## GdAuAs2 (space group Cmce)
r²SCAN results
remark: the magnetic order is undecided
net magnetic moment μ: 0.0 μB per atom

## osmium tetrachloride (space group Cmmm)
r²SCAN results
net magnetic moment μ: 0.0 μB per atom

## CuCrTe₂ (space group Fd3̄m)
r²SCAN results
net magnetic moment μ: 0.8 μB per atom

## RbGaCr2O8 (space group C2/m)
r²SCAN results
net magnetic moment μ: 0.0 μB per atom

## TiSbI₃Cl₄ (space group R3̄)
r²SCAN+D4 results
net magnetic moment μ: 0.0 μB per atom

## LuPd2Al (space group Pnma)
r²SCAN results
net magnetic moment μ: 0.0 μB per atom

## CsTiO₂ (space group I4̄2d)
r²SCAN+U results
net magnetic moment μ: 0.0 μB per atom

## RaCrSe3 (space group Pnma)
PBEsol results
net magnetic moment μ: 0.0 μB per atom

## Pb2TiO6 (space group P42/mnm)
r²SCAN results
net magnetic moment μ: 0.0 μB per atom

## potassium chromite (space group Fd3̄m)
r²SCAN results
net magnetic moment μ: 0.8 μB per atom

## KCu₂VS₄ (space group Ama2)
r²SCAN results
net magnetic moment μ: 0.0 μB per atom

## nitrogen dioxide (space group P3₁)
r²SCAN+D4 results
net magnetic moment μ: 0.0 μB per atom